crystal & case & theory & remark & E(TS) − E(adsorbed reactants) [eV] & ΔE‡ measured from the separated reactants [eV] & E$_a$,rev [eV] & effective activation energy E$_a$,eff (greatest rise from any state to any later state) [eV] \\
\hline
Cl/α-cristobalite SiO$_2$(101) at a coverage of 4.9 nm⁻² & etch step (*O)3SiCl + HF(g) → (*O)2SiClF + *OH (HF breaking the Si-O back bond), simulation box with 1.63 nm² in-plane area & r2SCAN+rVV10 & this method missed its lab check on barriers & 1.26 & 0.97 & 0.49 & 1.26 \\